Simulation summary

PBEsol gives Co at the Ru(0001)/TiN(111) coincidence interface with Ti-terminated TiN (A = 1.01 nm² per solute, coincidence lattice of 16:13 surface meshes, azimuthal rotation 13.9°, TiN strained by 0.3% and 0.3%) (remark: the same calculation in r2SCAN missed its lab check; an idealized interface, with no sites tried inside the TiN; the conductor would break within itself first) an effect of solute on work of separation, per solute atom, Rice-Wang (positive = cohesion-enhancing, negative = embrittling), Ru-side fracture surface carrying the solute of 0.27 eV. r2SCAN+rVV10 gives N at the coincidence interface of Ru(0001) with two sheets of graphene (one solute atom per 0.82 nm², matched at 13:16 surface cells, rotated by 13.9°, graphene strained by -1% and -1%) (remark: the same calculation in r2SCAN missed its lab check; an idealized interface, with no sites tried inside the graphene; may not be fully relaxed) an effect of solute on work of separation, per solute atom, Rice-Wang (positive = cohesion-enhancing, negative = embrittling), Ru-side fracture surface carrying the solute of -1.30 eV and a change in ideal work of separation per area, solute remaining on the Ru surface of -0.25 J m-2. RPBE predicts that H at the Σ13 (431)[-111] symmetric tilt grain boundary in bcc Mo (one solute atom per 1.01 nm²) (remark: only its sign in r2SCAN was checked against measurements) has a Rice-Wang change in cleavage work per impurity atom (negative when embrittling), impurity at its minimum-energy site on either cleaved surface of -0.70 eV. RPBE predicts that C in an interstitial site at the Si-terminated 3C-SiC(111)/Si-terminated CoSi2(111) coincidence boundary (A = 1.10 nm² per solute, coincidence lattice of 9:13 surface meshes, azimuthal rotation 13.9°, SiC strained by 1.5% and 1.5%) (remark: the same calculation in r2SCAN missed its lab check; an idealized interface, with no sites tried inside the SiC; includes a transfer of charge that parted faces wouldn't have) has a Rice-Wang embrittlement energy per solute atom, signed negative for embrittlers and positive for cohesion enhancers, solute ending up on the SiC fracture surface of 0.13 eV. r2SCAN predicts that interstitial C at the coincidence interface of B20 CoSi(001) with Ru(0001) (1 solute per 0.96 nm², 5:15 surface unit cell match, twist angle 11.6°, Ru strain 2.5% and -1.4%) (remark: this method missed its lab check; an idealized interface, with no sites tried inside the Ru; the host has moments that may be an artifact; the interface was relaxed in a higher electronic state; the conductor would break within itself first) has a Rice-Wang embrittlement energy per solute atom, signed negative for embrittlers and positive for cohesion enhancers, solute ending up on the CoSi fracture surface of 0.60 eV and a shift in the work of separation per unit interface area due to segregation, for cleavage leaving the solute on CoSi of 0.10 J m-2. RPBE predicts that the Sn_Ni substitutional defect at the (110) twin boundary in MnP-type NiSi (solute coverage of one atom per 0.68 nm²) (remark: not checked against measurements; the fracture surfaces are metastable) has a Rice-Wang change in cleavage work per impurity atom (negative when embrittling), impurity at its minimum-energy site on either cleaved surface of -3.43 eV. RPBE predicts that interstitial fluorine at the coincidence interface joining Si-terminated CoSi2(111) and Ta-terminated WC-type TaN(0001) (A = 0.86 nm² per solute, coincidence lattice of 7:12 surface meshes, azimuthal rotation 10.9°, TaN strained by -2.2% and -2.2%) (remark: the same calculation in r2SCAN missed its lab check; an idealized interface, with no sites tried inside the TaN; the conductor would break within itself first) has a Rice-Wang embrittlement energy per solute atom, signed negative for embrittlers and positive for cohesion enhancers, solute ending up on the CoSi2 fracture surface of -2.40 eV. RPBE gives S in place of Sc at the Al3Sc(111) / TaN(0001) (WC-type, N-terminated) coincidence interface (A = 0.87 nm² per solute, coincidence lattice of 1:4 surface meshes, azimuthal rotation 0°, TaN strained by -1.6% and -1.6%) (remark: the same calculation in r2SCAN missed its lab check; an idealized interface, with no sites tried inside the TaN; the conductor would break within itself first; the fracture surfaces are metastable) a Rice-Wang embrittlement energy per solute atom, signed negative for embrittlers and positive for cohesion enhancers, solute ending up on the Al3Sc fracture surface of -1.03 eV. RPBE predicts that the C interstitial at the (211) twin boundary of C11b-type WSi2 (solute coverage of one atom per 0.85 nm²) (remark: not checked against measurements) has a Rice-Wang ΔW_sep per solute, no solute migration to a better surface site after cleavage (< 0 embrittling) of -0.77 eV. PBEsol gives Si at the coincidence interface of Mo(110) with Ta-terminated WC-type TaN(0001) (one solute atom per 1.05 nm², matched at 15:14 surface cells, rotated by 0.4°, TaN strained by 1.4% and -0.7%) (remark: the same calculation in r2SCAN missed its lab check; an idealized interface, with no sites tried inside the TaN) an effect of solute on work of separation, per solute atom, Rice-Wang (positive = cohesion-enhancing, negative = embrittling), Mo-side fracture surface carrying the solute of -0.75 eV. PBEsol predicts that Ga solute at the CSL-matched Cu(111)‖Ru(0001) interface (1 solute per 0.72 nm², 13:12 surface unit cell match, twist angle 16.1°, Ru strain -2.7% and -2.7%) (remark: the same calculation in r2SCAN missed its lab check; an idealized interface, with no sites tried inside the Ru; the conductor would break within itself first) has an effect of solute on work of separation, per solute atom, Rice-Wang (positive = cohesion-enhancing, negative = embrittling), Ru-side fracture surface carrying the solute of 0.14 eV. RPBE gives interstitial C at the coincidence interface of Al3Sc(111) with Si-terminated 3C-SiC(111) (A = 1.16 nm² per solute, coincidence lattice of 4:13 surface meshes, azimuthal rotation 13.9°, SiC strained by 4.1% and 4.1%) (remark: the same calculation in r2SCAN missed its lab check; an idealized interface, with no sites tried inside the SiC; the conductor would break within itself first; includes a transfer of charge that parted faces wouldn't have) a Rice-Wang embrittlement energy per solute atom, signed negative for embrittlers and positive for cohesion enhancers, solute ending up on the SiC fracture surface of 0.58 eV. r2SCAN gives Ni solute atom at the [001] symmetric tilt Σ5 (310) grain boundary in face-centred cubic Ag (solute coverage of one atom per 1.07 nm²) (remark: only its sign was checked against measurements) a Rice-Wang change in cleavage work per impurity atom (negative when embrittling), impurity at its minimum-energy site on either cleaved surface of 0.25 eV and a Δ(2γ_int), solute at its most stable site on either fracture surface of 0.04 J m-2. PBEsol gives Ru substituting for Sc at the Σ5 (310)[001] symmetric tilt grain boundary in L12 Al3Sc (one solute atom per 1.06 nm²) (remark: not checked against measurements) a Rice-Wang ΔW_sep per solute, no solute migration to a better surface site after cleavage (< 0 embrittling) of 1.61 eV. RPBE predicts that F at the Σ9 (221)[1-10] symmetric tilt grain boundary in fcc Rh (one solute atom per 0.87 nm²) (remark: only its sign in r2SCAN was checked against measurements) has a Rice-Wang ΔW_sep per solute, no solute migration to a better surface site after cleavage (< 0 embrittling) of -2.06 eV. PBEsol gives Si substituting for Al at the coincidence interface of Al3Sc(111) with Ru(0001) (one solute atom per 0.87 nm², matched at 3:13 surface cells, rotated by 16.1°, Ru strained by 2.7% and 2.7%) (remark: the same calculation in r2SCAN missed its lab check; an idealized interface, with no sites tried inside the Ru; the conductor would break within itself first) a Rice-Wang embrittlement energy per solute atom, signed negative for embrittlers and positive for cohesion enhancers, solute ending up on the Al3Sc fracture surface of -0.14 eV.